Computed values

| Compound | Symmetry | System | Method | Result |
|---|---|---|---|---|
| Sr3WO6 | P21/c | - | DFT-HSE06 | calculated E_g (direct) 4.74 eV |
| monoclinic PdSe2Br6 | No. 12 | - | HSEsol | calculated E_g (direct) 2.04 eV; mass density 3.90 g/cm³; ΔE vs. competing phases 71 meV atom⁻¹ |
| cubic CsBiKrF6 | No. 216 | - | DFT-HSE06 | calculated E_g (direct) 4.91 eV |
| hexagonal FeSc2AlO6 | No. 187 | - | r2SCAN+U | calculated E_g (direct) 2.15 eV |
| monoclinic BiFeO3 | No. 15 | - | DFT-r2SCAN | calculated E_g (direct) 2.39 eV |
| tetragonal ordered CsI0.8Br0.2 | No. 87 | - | r2SCAN+rVV10 | calculated E_g (direct) 4.43 eV |
| orthorhombic KHgTaTe4 | No. 23 | - | DFT-HSE06 | calculated E_g (direct) 2.16 eV |
| rhombohedral K2Zr(BO3)2 | No. 166 | - | DFT-r2SCAN | calculated E_g (direct) 4.14 eV |
| rhombohedral KFeS2 | No. 167 | - | DFT-r2SCAN | calculated E_g (direct) 1.52 eV |
| double perovskite Sr2InOsO6 | - | - | DFT-HSE06 | calculated E_g (direct) 2.54 eV |
| tetragonal NaCuI2 | No. 122 | - | DFT-HSE06 | calculated E_g (direct) 3.20 eV |
| TlAu4I5 | Cmm2 | - | DFT-HSE06 | calculated E_g (direct) 2.08 eV |
| IrVO4 | P21212 | no spin | r2SCAN+rVV10 | calculated E_g (direct) 0.54 eV |
| trigonal CaMgZnBi2 | No. 156 | - | HSE06+D3 | calculated E_g (direct) 0.39 eV; mass density 6.77 g/cm³; ΔE vs. competing phases 17 meV atom⁻¹ |
| hexagonal CsRb2Au3Bi2 | No. 194 | - | DFT-HSE06 | calculated E_g (direct) 1.18 eV |
| monoclinic KAlS2 | No. 5 | NM calculation | DFT-PBE | calculated E_g (direct) 2.58 eV |